Computed values

Zn9Mg2Ca (100) (No. 12) (12.7 Å thick layer) was studied in r2SCAN+D4, where its specific surface energy equals 1.12 J/m^2.
ordered Cs0.5Rb0.5SbS2 (100) (No. 5) (19.7 Å thick layer) was studied in vdW-DF-C09 (remark: doubtful: it includes the strain energy of another functional's geometry), where its specific surface energy equals 0.33 J/m^2.
Within MS-B86bl, Pd2Mo (0001) (No. 166) (20.2 Å thick layer) is found to have a specific surface energy of 1.12 J/m^2.
Al3Cu7 (110) (No. 12) (14.3 Å thick layer) was studied in r²SCAN (remark: doubtful: it includes the strain energy of another functional's geometry), where its specific surface energy equals 1.74 J/m^2.
Within HSE06, PtMgLiSb (110) (No. 216) (9.1 Å thick layer) (remark: doubtful: it includes the strain energy of another functional's geometry) is found to have a specific surface energy of 0.51 J/m^2.
La2BaO2 (101) (No. 139) (12.2 Å thick layer) was studied in vdW-DF3-opt1 (remark: doubtful: it includes the strain energy of another functional's geometry), where its specific surface energy equals 0.61 J/m^2.
Cu4Pd7Ti (10-10) (No. 164) (11.1 Å thick layer) was studied in EAM (force field) (remark: doubtful: the cell's symmetry or starting geometry may have kept it from a lower structure), where its specific surface energy equals 1.68 J/m^2.
Within SG4, the (11-20) surface of RbKAg2Te2 (P-3m1) (7.1 Å film) (remark: doubtful: it includes the strain energy of another functional's geometry) is found to have a specific surface energy of 0.32 J/m^2.
The (100) surface of MoRuAl4 (Cmmm) (6.8 Å film) was studied in LDA (remark: doubtful: it includes the strain energy of another functional's geometry), where its specific surface energy equals 1.84 J/m^2.
Within r²SCAN, LaO2 (010) (No. 12) (10.2 Å thick layer) is found to have a specific surface energy of 1.06 J/m^2.
Within PBEsol, NiSrF6 (11-20) (No. 166) (7.1 Å thick layer) is found to have a specific surface energy of 0.18 J/m^2.
Within PBEsol, MoP2 (100) (No. 36) (9.4 Å thick layer) is found to have a specific surface energy of 2.55 J/m^2.
Within vdW-DF3-opt2, SnGaAg2Ba (100) (No. 129) (11.8 Å thick layer) (remark: doubtful: it includes the strain energy of another functional's geometry) is found to have a specific surface energy of 0.80 J/m^2.
Within r²SCAN, SnY2C (10-10) (No. 194) (12.4 Å thick layer) is found to have a specific surface energy of 1.40 J/m^2.
AlAgSr2 (010) (No. 11) (9.3 Å thick layer) was studied in r²SCAN, where its specific surface energy equals 0.66 J/m^2.
Within MACE-MPA-0 (machine-learned potential), CuRh5 (100) (No. 12) (11.9 Å thick layer) is found to have a specific surface energy of 2.57 J/m^2.
Within PBEsol+D3, the (100) surface of In2BP3 (I-4m2) (7.5 Å film) (remark: doubtful: it includes the strain energy of another functional's geometry) is found to have a specific surface energy of 0.79 J/m^2.
Within rVV10, ordered In0.2Al0.8As0.6Sb0.4 (010) (No. 8) (6.3 Å thick layer) (remark: doubtful: it includes the strain energy of another functional's geometry) is found to have a specific surface energy of 0.73 J/m^2.
The (11-20) surface of Ru5Ni2 (R-3m) (5.3 Å film) was studied in r²SCAN, where its specific surface energy equals 2.77 J/m^2.
Cu3Ge (100) (No. 139) (3.7 Å thick layer) was studied in HISS (remark: doubtful: it includes the strain energy of another functional's geometry), where its specific surface energy equals 1.16 J/m^2.
Sn2Se3 (001) (No. 62) (21.4 Å thick layer) was studied in r²SCAN, where its specific surface energy equals 0.08 J/m^2.
Within r2SCAN+rVV10, SnSc3O (101) (No. 127) (12.7 Å thick layer) is found to have a specific surface energy of 1.42 J/m^2.
Cu3Ag2F8 (110) (No. 12) (5.1 Å thick layer) was studied in PBEsol, where its specific surface energy equals 0.19 J/m^2.
AlPtY (010) (No. 62) (8.7 Å thick layer) was studied in r²SCAN, where its specific surface energy equals 1.54 J/m^2.